DFT results

Q: What does r2SCAN+rVV10 give for C4H5CdN3O6 (P21/c)?
A: The calculated Eg (direct) is 3.99 eV.